r²SCAN+U shifted to the HSE06 gap predicts that MnTiO₄ (I4̄m2) has a calculated onset above band gap of 0.21 eV, an onset of direct absorption at 10 per μm of 2.17 eV, a direct absorption at 589 nm of 9.9 per μm and an efficiency of an ideal solar cell 0.5 μm thick by direct absorption of 22.5 %.
HSE gives YCl₄ (C2/m) a calculated least direct gap of 4.55 eV and a calculated band gap with spin-orbit coupling of 4.49 eV.